Computed values

crystal & system & theory & remark & result \\
\hline
PtSSe (Se-Pt-S from the bottom) on GaS bilayer with the GaS layer on AbbA and the PtSSe layer on AcB sites & registry given bottom first, anions in caps, strained to a shared lattice constant a & rev-vdW-DF2 & not checked against measurements; sensitive to the choice of valence shells & energy relative to AbbA BaC stacking 64.42 meV per unit cell; interlayer spacing between the facing atomic planes 3.766 Å \\
antiparallel bilayer of MgBr2 on GaSe with its upper layer shifted 5/12 of the cell's long diagonal from AbbA AcB stacking & site letters ordered from the bottom, upper-case letters for anions, strained to a shared in-plane lattice, AbbA BaC configuration at 1/3 & r²SCAN+rVV10 & not checked against measurements & energy relative to AbbA BaC stacking 6.44 meV per unit cell; interlayer spacing between the facing atomic planes 3.395 Å; electrostatic potential step (vacuum above minus below) 91.1 mV \\